DFT results

hexagonal Co2OS (P-6m2, hexagonal), at 2.5 GPa by BLYP (remark: without LO-TO splitting) → top zone-centre optical mode 382 cm⁻¹
triclinic KV8O13 (P1, triclinic) by DFT-r2SCAN → net magnetization 0.04 Bohr magnetons per atom
tetragonal Sr2HfTiO6 (P4/mmm, tetragonal) by DFT-PBEsol → mean atomic volume 12.8 Å3/atom
ordered GaSe0.5S0.5, atomically thin sheet, -2% biaxial strain in its plane by HSE03 → calculated lowest direct band-gap energy E_dir 3.289 eV